We ran r2SCAN+rVV10 on the reaction Zn-O + H2O → Zn-OH + H-O of one molecule with one Zn-O bond in amorphous ZnSnO3 (at one 2.06 Å bond picked as typical, with the attacked Zn bonded to 5 O, and the leaving O to 2 Sn and 2 Zn at angles of 104°, 109° and 110° to the bond, in the product) (remark: a learned potential made the glass; other bonds change too) and found that its Zn–O distance (attacked atom to leaving atom) is 2.61 angstrom, its distance between the attacked Zn and the O of the molecule is 2.00 angstrom, its distance between the O of the molecule and the transferred H is 3.69 angstrom and its leaving O–transferred H separation is 0.98 angstrom.
We ran r2SCAN+rVV10 on the reaction Zn-O + H2 → Zn-H + H-O of one molecule with one Zn-O bond in amorphous Zn2SiO4 (at one 1.87 Å bond picked as typical, with the attacked Zn bonded to 4 O, and the leaving O to 1 Si and 2 Zn at angles of 111° and 127° to the bond, with the molecule beside it, before it reacts) (remark: a learned potential made the glass) and found that its Zn–O distance (attacked atom to leaving atom) is 1.87 angstrom, its separation between the Zn under attack and the incoming molecule's attacking H is 4.92 angstrom, its H(attacking)–H(transferred) distance is 0.75 angstrom and its leaving O–transferred H separation is 5.31 angstrom.